Simulation summary

Calculations on a free-standing (010) slab of polar orthorhombic (Pca21) HfO₂ with 6 cation layers (polar axis ∥ c, double-sided HCl adsorption at 1 per 26 Å² per face) with HSE06 on r²SCAN+rVV10 geometries (remark: not checked against measurements; the bare film is only metastable; sensitive to the arrangement of H) yield a change in ionisation energy from the bare film (from the bulk band edge, mean of both faces) of 0.72 eV.
With HSE06 hybrid DFT, we obtain for a rhenium-for-gallium substitution (Re_Ga) in β-gallium oxide (C2/m, No. 12) (charge +3, spin 1/2, on the Ga site with 6 O at a mean 2.00 Å, about Cs symmetry, nucleus: Ga with 6 O at 1.89 to 2.16 Å, 3.17 Å from the atom with the most spin, mean of 2 alike) a quadrupole coupling eQVzz/h of ⁶⁹Ga of 18.5 MHz, a field-gradient asymmetry η of 0.78, a net spin on the atom (in its Voronoi cell) of 0.012 electrons, a net s spin on the atom (in its PAW sphere) of 0.006 electrons, a net p spin on the atom (in its PAW sphere) of 0.006 electrons and a net d spin on the atom (in its PAW sphere) of 0.002 electrons.
With DD-r²SCAN, we obtain for a hydrogen–vacancy defect pair (Hᵢ–V_Al) in zinc blende aluminum arsenide (charge-state-specific ground-state geometry) (remark: not checked against measurements) a relaxation volume (charge -1, Fermi level at the valence band top) of -2.6 Å³, a relaxation volume (charge -1, Fermi level at the conduction band bottom) of 0.4 Å³, a slope of the formation energy with tensile biaxial strain in the (001) plane (charge -1, Fermi level at the valence band top, minimum over orientations) of -9 meV/%, a slope of the formation energy with tensile biaxial strain in the (001) plane (charge -1, Fermi level at the valence band top, maximum over orientations) of 24 meV/%, a slope of the formation energy with tensile strain under uniaxial stress along [110] (charge -1, Fermi level at the valence band top, minimum over orientations) of -22 meV/% and a slope of the formation energy with tensile strain under uniaxial stress along [110] (charge -1, Fermi level at the valence band top, maximum over orientations) of 25 meV/%.
Calculations on HCl dissociation (HCl* → Cl* + H*) on TaSi₂(10-12), Si terminated, at a Cl precoverage of 5.2 per nm² (1.53 nm² of surface per periodic cell) with harmonic transition-state theory on RPBE//rev-vdW-DF2 yield a log10 of the forward rate constant in s⁻¹ (200 °C) of 8.7, a log10 of the forward rate constant in s⁻¹ (300 °C) of 9.4, a log10 of the forward rate constant in s⁻¹ (400 °C) of 9.8 and a log10 of the backward rate constant in s⁻¹ (300 °C, per site at unit coverages) of -0.2.